First-principles data

Compound & System & Theory & Remark & Result \\
\hline
amorphous 3:1:1 indium-gallium-zinc oxide & O atom (bonded to 3 In and 1 Zn; 3.67 Å from the defect) at an O vacancy holding one H (charge +1; as H on metal; the missing O was bonded to 2 In and 2 Zn; nearest metals Zn at 2.0 Å, In at 2.1 Å, In at 2.4 Å, Zn at 2.6 Å and Zn at 3.1 Å) & r2SCAN meta-GGA & not checked against measurements; a learned potential made the glass; without the cell's charged background, about 0.2 eV higher per unit of positive charge; with the core hole its sign may differ & initial-state O 1s binding-energy shift (relative to its element's mean in the defect-free film) -0.16 eV; initial-state O 1s binding-energy shift (relative to the same atom without the defect) 0.16 eV \\
c-boron nitride & Al at an interstitial site, q = +3 & DFT (PBEsol) & - & on-site force constant of Al (softest direction) 34.9 eV/Å²; on-site force constant of Al (intermediate direction) 34.9 eV/Å²; on-site force constant of Al (stiffest direction) 41.3 eV/Å² \\
parallel bilayer InSe with AbbA BccB stacking & compressive normal stress of 2 GPa across the layers, letters run bottom to top, capital letters denote anions & rev-vdW-DF2 & not checked against measurements & valence band maximum relative to the vacuum above -5.731 eV; conduction band minimum relative to the vacuum above -4.892 eV \\
gas-phase dissociative ionization e⁻ + CoCl2(NHMe2) → CoCl(NHMe2)⁺ + Cl + 2 e⁻ & - & B2GP-PLYP-D3(BJ)//ωB97X-D3(BJ) & not checked against measurements & thermochemical threshold energy at 0 K 10.75 eV \\